First-principles data

At the HSE level, HoNiBi (F-43m) (remark: 4f levels left out) shows a calculated electronic band gap of 0.29 eV.